Simulation summary

[r2SCAN] polar orthorhombic (Pca21) Hf0.5Zr0.5O2 with Sn on 6.25% of the cation sites, epitaxially strained to the (111) plane of the polar phase at +2% biaxial strain, in its own lowest-energy orientation, single Hf15Zr15Sn2O64 SQS (remark: not checked against measurements): energy referenced to the polar Pca21 film = 0.0 meV per formula unit
[PBEsol] P21/c monoclinic phase of HfO2 with Y dopants at 6.25% of cation sites and charge-neutralizing O vacancies at 1.56% of sites, epitaxially strained to the (111) plane of the polar phase at +3% biaxial strain, in its own lowest-energy orientation, single Hf30Y2O63 SQS (remark: not checked against measurements): energy referenced to the polar Pca21 film = -49.8 meV per formula unit
[HSE06 on r2SCAN+rVV10 geometries] monoclinic (P21/c) ZrO2 with Ca on 6.25% of the cation sites and compensating vacancies on 3.12% of the O sites, clamped to the polar phase's (001) plane at 0% biaxial strain, in its own lowest orientation, one quasi-random Zr30Ca2O62 cell (remark: not checked against measurements; the polar phase is strongly distorted): energy referenced to the polar Pca21 film = -38.8 meV per formula unit
[LDA] tetragonal (P42/nmc) Hf0.5Zr0.5O2 with uncompensated O vacancies on 1.56% of the O sites, epitaxially strained to the (111) plane of the polar phase at -2% biaxial strain, in its own lowest-energy orientation, single Hf16Zr16O63 SQS (remark: the same calculation in r2SCAN+rVV10 missed its lab check; the tetragonal cell is distorted, and is tetragonal only on average): energy referenced to the polar Pca21 film = 24.4 meV per formula unit
[LDA] tetragonal (P42/nmc) Hf0.5Zr0.5O2, clamped to the polar phase's (101) plane at +3% biaxial strain, in its own lowest orientation, one quasi-random Hf16Zr16O64 cell (remark: the same calculation in r2SCAN+rVV10 missed its lab check; the tetragonal cell is distorted, and is tetragonal only on average): energy referenced to the polar Pca21 film = 4.7 meV per formula unit
[r2SCAN] P42/nmc tetragonal HfO2 containing 6.25% aluminum and 6.25% tantalum on the metal sites, epitaxially strained to the (001) plane of the polar phase at -2% biaxial strain, in its own lowest-energy orientation, single Hf28Al2Ta2O64 SQS (remark: the same calculation in r2SCAN+rVV10 missed its lab check; the tetragonal cell is distorted, and is tetragonal only on average): energy referenced to the polar Pca21 film = 18.2 meV per formula unit
[r2SCAN+rVV10] Sr-substituted Pbca Hf0.5Zr0.5O2 (antipolar orthorhombic), Sr/(all cations) = 3.12%, compensating O vacancy site fraction = 1.56%, epitaxially strained to the (111) plane of the polar phase at -1% biaxial strain, in its own lowest-energy orientation, single Zr16Hf15SrO63 SQS (remark: not checked against measurements): energy referenced to the polar Pca21 film = -20.2 meV per formula unit
[LDA] polar o-ZrO2 with 6.25% of the cations replaced by Lu and 1.56% of the O sites left vacant as compensation, epitaxially strained to the (001) plane of the polar phase at 0% biaxial strain, in its own lowest-energy orientation, single Zr30Lu2O63 SQS (remark: not checked against measurements): energy referenced to the polar Pca21 film = 0.0 meV per formula unit
[r2SCAN+rVV10] t-ZrO2:Ga (P42/nmc) with 6.25% Ga on the cation sublattice and 1.56% charge-compensating V_O on the O sublattice, epitaxially strained to the (001) plane of the polar phase at +1% biaxial strain, in its own lowest-energy orientation, single Zr30Ga2O63 SQS (remark: this method missed its lab check): energy referenced to the polar Pca21 film = 2.7 meV per formula unit
[r2SCAN+rVV10] t-HfO2:Gd (P42/nmc) with 6.25% Gd on the cation sublattice and 1.56% charge-compensating V_O on the O sublattice, epitaxially strained to the (111) plane of the polar phase at -2% biaxial strain, in its own lowest-energy orientation, single Hf30Gd2O63 SQS (remark: this method missed its lab check; the tetragonal cell is distorted, and is tetragonal only on average): energy referenced to the polar Pca21 film = 3.7 meV per formula unit
[LDA] Al-substituted Pbca HfO2 (antipolar orthorhombic), Al/(all cations) = 12.5%, compensating O vacancy site fraction = 3.12%, epitaxially strained to the (001) plane of the polar phase at -2% biaxial strain, in its own lowest-energy orientation, single Hf28Al4O62 SQS (remark: not checked against measurements; a more distorted form of the stress-free polar phase is lower): energy referenced to the polar Pca21 film = -29.5 meV per formula unit
[r2SCAN] Pbcn-phase HfO2 with Sn substituting 6.25% of the cations, epitaxially strained to the (111) plane of the polar phase at +2% biaxial strain, in its own lowest-energy orientation, single Hf30Sn2O64 SQS (remark: not checked against measurements): energy referenced to the polar Pca21 film = 0.9 meV per formula unit